crystal, symmetry, system, method, remark, result, lab value
Ca8InN4, R-3m, -, TM, "doubtful: the average over energy may be far from the value at the Fermi level itself, and can even change the other way", N(E) within ~0.4 eV of E_F 0.402 states/eV per atom, -
CrAg5P, P4/mmm, on the lattice of CrPd5P, DFT-PBEsol, -, N(E) within ~0.2 eV of E_F 0.456 states/eV per atom; near-E_F spin polarization 19.42 %; maximum local spin moment 3.668 μ_B; orbital magnetic moment of the most magnetic element -0.025 μ_B, -
Li5HCl4, I4/mmm, -, PET-MAD-S 1.6 (machine-learned potential), -, B_0 32 GPa, -
Pt4S, P-421c, -, MACE-MPA-0 (machine-learned potential), doubtful: it relaxed to a cell whose proportions differ from the given one's by over 8%, volume per atom 15.3 Å³/atom, -
Ni3In2Bi, P6/mmm, P6/mmm order with 33% unlike pairs, DFT-PBEsol, -, volume per atom 17.7 Å³/atom, -
PbH4, C2/c, -, HSE06+D3, -, calculated band-gap energy 5.28 eV, -
InAl2C, P63/mmc, at 6 GPa, PBEsol+D3(BJ), -, volume per atom 13.6 Å³/atom, -
MoO2, R3m, -, r²SCAN+D3(BJ), -, lattice parameter a 2.809 angstrom; unit-cell edge length c 14.80 angstrom; theoretical density 6.302 g/cm3; mean nearest-neighbor separation 2.028 angstrom, "MoO2 (tugarinovite, P21/c): density = 6.46 g/cm³"
BaZnO2, P3121, +1% uniaxial strain along [0001], rigid-ion Morse (force field), -, strain energy per atom 0.323 meV per atom; uniaxial stress σ (positive in tension) 0.597 GPa, -
TiNbF6, Fm-3m, -, SCAN, "doubtful: a missing or small moment may come from starting with too little spin, or none", net magnetic moment μ 0.14 Bohr magnetons per atom, -
LiCuAg2Cl4, Fmm2, -, GFN1-xTB (tight binding), -, volume per atom 22.9 Å³/atom, -
Sc4Ag2NiAl, R-3m, -, SevenNet-0 (machine-learned potential), -, C44 11.40 GPa; VRH Poisson's ratio 0.420; polycrystalline longitudinal elastic wave velocity v_l 4.255 km/s; S-wave velocity of the polycrystalline material 1.577 km/s; elastic Debye temperature θ_D 199.4 K, -
PdCo3SiGe3, Cm, -, DFT-r2SCAN, -, N(E) within ~0.2 eV of E_F 0.527 states/eV per atom, -
Mg2Ni2Ga3, C2/m, -, DFT-PBEsol, -, N(E) within ~0.2 eV of E_F 0.303 states/eV per atom, -
alpha-SnO, P4/nmm, -1.2% uniaxial strain along [110], r²SCAN+D3(BJ), -, N(E) within ~0.2 eV of E_F 0.033 states/eV per atom; strain energy per atom 1.535 meV per atom; uniaxial stress σ (positive in tension) -2.324 GPa, -
YCo, Cmcm, -3% uniaxial strain along [100], mBEEF, -, N(E) within ~0.2 eV of E_F 0.865 states/eV per atom; average Fermi velocity 1.965 10⁵ m/s; strain energy per atom 2.967 meV per atom; uniaxial stress σ (positive in tension) -1.623 GPa, -